Computed values

When BiMgGaS4 (Imma) is calculated with r2SCAN, the principal component of the electric field gradient at the bismuth site is 4.30 ×10²¹ V/m², the Bi quadrupolar asymmetry parameter η_Q is 0.68, the absolute value of eQV_zz/h at the bismuth nucleus is 43.9 MHz, the highest-frequency Bi NQR line is 7.03 MHz, the principal component of the electric field gradient at the magnesium site is 0.56 ×10²¹ V/m² and the Mg quadrupolar asymmetry parameter η_Q is 0.30.

We ran r2SCAN+rVV10 on ordered Mg0.5Cd0.5Se (I-42d) and found that its principal component of the electric field gradient at the selenium site is -7.26 ×10²¹ V/m² and its Se quadrupolar asymmetry parameter η_Q is 0.84.

We ran r2SCAN on Sc2Pd3Al (P-3m1) and found that its principal component of the electric field gradient at the aluminum site is -0.29 ×10²¹ V/m², its Al quadrupolar asymmetry parameter η_Q is 0.00, its absolute value of eQV_zz/h at the aluminum nucleus is 1.04 MHz and its highest-frequency Al NQR line is 0.313 MHz.

We ran r2SCAN on ZrTi2NiPd3As4 (Pm) and found that its principal component of the electric field gradient at the zirconium site is 4.29 ×10²¹ V/m², its Zr quadrupolar asymmetry parameter η_Q is 0.47, its absolute value of eQV_zz/h at the zirconium nucleus is 18.3 MHz, its highest-frequency Zr NQR line is 5.26 MHz, its principal component of the electric field gradient at the nickel site is 3.03 ×10²¹ V/m² and its Ni quadrupolar asymmetry parameter η_Q is 0.16.

When Ba2SrCaPt (P4/mmm) is calculated with r2SCAN, the principal component of the electric field gradient at the barium site is -7.70 ×10²¹ V/m², the Ba quadrupolar asymmetry parameter η_Q is 0.17, the absolute value of eQV_zz/h at the barium nucleus is 43.9 MHz, the highest-frequency Ba NQR line is 22.1 MHz, the principal component of the electric field gradient at the strontium site is -7.66 ×10²¹ V/m² and the Sr quadrupolar asymmetry parameter η_Q is 0.00.

When Ba3SrSb3 (P213) is calculated with r2SCAN+rVV10, the principal component of the electric field gradient at the strontium site is -2.07 ×10²¹ V/m², the Sr quadrupolar asymmetry parameter η_Q is 0.00, the absolute value of eQV_zz/h at the strontium nucleus is 15.2 MHz, the highest-frequency Sr NQR line is 2.54 MHz, the principal component of the electric field gradient at the antimony site is 4.22 ×10²¹ V/m² and the Sb quadrupolar asymmetry parameter η_Q is 0.29.

When C3H11Br3InNSi (P21/c) is calculated with r2SCAN+rVV10, the principal component of the electric field gradient at the nitrogen site is 2.95 ×10²¹ V/m², the N quadrupolar asymmetry parameter η_Q is 0.66, the absolute value of eQV_zz/h at the nitrogen nucleus is 1.46 MHz, the highest-frequency N NQR line is 1.34 MHz, the principal component of the electric field gradient at the indium site is -2.27 ×10²¹ V/m² and the In quadrupolar asymmetry parameter η_Q is 0.36.

When Cs2CeHgCl6 (Pmmn) is calculated with r2SCAN+rVV10, the principal component of the electric field gradient at the cesium site is 4.30 ×10²¹ V/m², the Cs quadrupolar asymmetry parameter η_Q is 0.47, the absolute value of eQV_zz/h at the cesium nucleus is 0.357 MHz and the highest-frequency Cs NQR line is 0.075 MHz.

When CaFeGe (P4/nmm) is calculated with r2SCAN, the principal component of the electric field gradient at the calcium site is 0.35 ×10²¹ V/m², the Ca quadrupolar asymmetry parameter η_Q is 0.88, the absolute value of eQV_zz/h at the calcium nucleus is 0.350 MHz, the highest-frequency Ca NQR line is 0.069 MHz, the principal component of the electric field gradient at the iron site is 0.48 ×10²¹ V/m² and the Fe quadrupolar asymmetry parameter η_Q is 0.81.

When Mg6AgIn (P-6m2) is calculated with r2SCAN, the principal component of the electric field gradient at the silver site is -0.64 ×10²¹ V/m², the Ag quadrupolar asymmetry parameter η_Q is 0.00, the principal component of the electric field gradient at the indium site is -1.66 ×10²¹ V/m², the In quadrupolar asymmetry parameter η_Q is 0.00, the absolute value of eQV_zz/h at the indium nucleus is 31.1 MHz and the highest-frequency In NQR line is 5.18 MHz.

We ran r2SCAN on ZrRhPdGa (I-4m2) and found that its principal component of the electric field gradient at the zirconium site is -0.80 ×10²¹ V/m², its Zr quadrupolar asymmetry parameter η_Q is 0.00, its absolute value of eQV_zz/h at the zirconium nucleus is 3.40 MHz, its highest-frequency Zr NQR line is 1.02 MHz, its principal component of the electric field gradient at the rhodium site is -4.71 ×10²¹ V/m² and its Rh quadrupolar asymmetry parameter η_Q is 0.00.

When La3NiAg (C2/m) is calculated with r2SCAN, the principal component of the electric field gradient at the nickel site is -7.00 ×10²¹ V/m², the Ni quadrupolar asymmetry parameter η_Q is 0.81, the absolute value of eQV_zz/h at the nickel nucleus is 27.4 MHz, the highest-frequency Ni NQR line is 15.1 MHz, the principal component of the electric field gradient at the silver site is -7.82 ×10²¹ V/m² and the Ag quadrupolar asymmetry parameter η_Q is 0.45.

When La3Pt4In4 (Immm) is calculated with r2SCAN, the principal component of the electric field gradient at the indium site is -8.09 ×10²¹ V/m², the In quadrupolar asymmetry parameter η_Q is 0.06, the absolute value of eQV_zz/h at the indium nucleus is 151 MHz and the highest-frequency In NQR line is 25.2 MHz.

When ZrZn3 (P63/mmc) is calculated with r2SCAN, the principal component of the electric field gradient at the zirconium site is 4.73 ×10²¹ V/m², the Zr quadrupolar asymmetry parameter η_Q is 0.00, the absolute value of eQV_zz/h at the zirconium nucleus is 20.1 MHz, the highest-frequency Zr NQR line is 6.04 MHz, the principal component of the electric field gradient at the zinc site is 4.46 ×10²¹ V/m² and the Zn quadrupolar asymmetry parameter η_Q is 0.68.

We ran r2SCAN on La5Y2In4 (P2/m) and found that its principal component of the electric field gradient at the yttrium site is -4.39 ×10²¹ V/m² and its Y quadrupolar asymmetry parameter η_Q is 0.36.

We ran r2SCAN on Mg3Au4Ga2 (C2/m) and found that its principal component of the electric field gradient at the gallium site is 10.9 ×10²¹ V/m², its Ga quadrupolar asymmetry parameter η_Q is 0.15, its absolute value of eQV_zz/h at the gallium nucleus is 45.1 MHz and its highest-frequency Ga NQR line is 22.6 MHz.

When Mg4Pd2Ag (R-3m) is calculated with r2SCAN, the principal component of the electric field gradient at the palladium site is 0.52 ×10²¹ V/m², the Pd quadrupolar asymmetry parameter η_Q is 0.00, the absolute value of eQV_zz/h at the palladium nucleus is 8.31 MHz, the highest-frequency Pd NQR line is 2.49 MHz, the principal component of the electric field gradient at the silver site is 1.04 ×10²¹ V/m² and the Ag quadrupolar asymmetry parameter η_Q is 0.00.

We ran r2SCAN+rVV10 on ScHf3Te8 (R-3m) and found that its principal component of the electric field gradient at the scandium site is -1.55 ×10²¹ V/m², its Sc quadrupolar asymmetry parameter η_Q is 0.01, its absolute value of eQV_zz/h at the scandium nucleus is 8.26 MHz, its highest-frequency Sc NQR line is 1.77 MHz, its principal component of the electric field gradient at the hafnium site is -9.60 ×10²¹ V/m² and its Hf quadrupolar asymmetry parameter η_Q is 0.42.

When La2NiIr3Si4 (P-4m2) is calculated with r2SCAN, the principal component of the electric field gradient at the lanthanum site is 7.47 ×10²¹ V/m², the La quadrupolar asymmetry parameter η_Q is 0.43, the absolute value of eQV_zz/h at the lanthanum nucleus is 37.2 MHz, the highest-frequency La NQR line is 7.83 MHz, the principal component of the electric field gradient at the nickel site is -3.86 ×10²¹ V/m² and the Ni quadrupolar asymmetry parameter η_Q is 0.00.

We ran r2SCAN on Sc5AsS5 (C2/m) and found that its principal component of the electric field gradient at the arsenic site is -1.06 ×10²¹ V/m², its As quadrupolar asymmetry parameter η_Q is 0.13, its absolute value of eQV_zz/h at the arsenic nucleus is 8.01 MHz and its highest-frequency As NQR line is 4.01 MHz.

We ran r2SCAN+rVV10 on IrIn6Sb2 (P-62m) and found that its principal component of the electric field gradient at the antimony site is -6.11 ×10²¹ V/m², its Sb quadrupolar asymmetry parameter η_Q is 0.00, its absolute value of eQV_zz/h at the antimony nucleus is 80.2 MHz and its highest-frequency Sb NQR line is 24.1 MHz.

We ran r2SCAN on Fe3Ni (P2/m) and found that its principal component of the electric field gradient at the nickel site is -1.02 ×10²¹ V/m², its Ni quadrupolar asymmetry parameter η_Q is 0.99, its absolute value of eQV_zz/h at the nickel nucleus is 4.00 MHz and its highest-frequency Ni NQR line is 2.31 MHz.

When MgTi2Al2 (P4/mbm) is calculated with r2SCAN, the principal component of the electric field gradient at the magnesium site is 0.24 ×10²¹ V/m², the Mg quadrupolar asymmetry parameter η_Q is 0.00, the absolute value of eQV_zz/h at the magnesium nucleus is 1.17 MHz, the highest-frequency Mg NQR line is 0.351 MHz, the principal component of the electric field gradient at the titanium site is -6.54 ×10²¹ V/m² and the Ti quadrupolar asymmetry parameter η_Q is 0.66.

We ran r2SCAN on LiSc2Mg5 (I4/mmm) and found that its principal component of the electric field gradient at the lithium site is 0.03 ×10²¹ V/m², its principal component of the electric field gradient at the scandium site is -0.94 ×10²¹ V/m², its Sc quadrupolar asymmetry parameter η_Q is 0.00, its absolute value of eQV_zz/h at the scandium nucleus is 4.99 MHz and its highest-frequency Sc NQR line is 1.07 MHz.